Task: estimate the r2SCAN+rVV10 result for the reaction Si3H8(g) → Si3H7* + H* (dissociative adsorption) at the two atoms of one dimer (bare Si and bare Si) on otherwise Cl-covered Si(001)-2×1 (2.36 nm² cell).
Answer: Si-Si distance at the transition state (a bond that the reaction forms) 2.91 Å, H-Si distance at the transition state (a bond that the reaction forms) 1.59 Å and Si-H distance at the transition state (a bond that the reaction breaks) 1.74 Å